| crystal | method | remark | bond cleavage energy at 0 K [eV] |
|---|---|---|---|
| gas-phase dissociation GeH3(OSiMe3) → GeH2(OSiMe3) + H | PBE0-D3(BJ)//ωB97X-D3(BJ) | not checked against measurements | 3.38 |
| the gas-phase dissociation BiS → Bi + S | CCSD(T)//ωB97X-D3(BJ) | not checked against measurements | 3.16 |
| unimolecular decomposition of ZrOBr$_2$(g) to ZrOBr(g) and Br(g) | r²SCAN-D4//ωB97X-D3(BJ) | not checked against measurements | 4.40 |
| gas-phase dissociation GeHMe2 → GeMe2 + H | ωB97M-V//ωB97X-D3(BJ) | not checked against measurements; a structure keeps a stray imaginary mode | 2.22 |
| gas-phase dissociation SiMeBr → SiMe + Br | B2GP-PLYP-D3(BJ)//ωB97X-D3(BJ) | not checked against measurements | 3.81 |
| the gas-phase dissociation BMe2(NH2) → BMe(NH2) + CH3 | ωB97M-V//ωB97X-D3(BJ) | not checked against measurements | 4.51 |
| gas-phase dissociation SnMeCl2 → SnMeCl + Cl | ωB97M-V//ωB97X-D3(BJ) | not checked against measurements | 2.51 |
| gas-phase dissociation GaEtCl → GaEt + Cl | PBE0-D3(BJ)//ωB97X-D3(BJ) | not checked against measurements | 3.12 |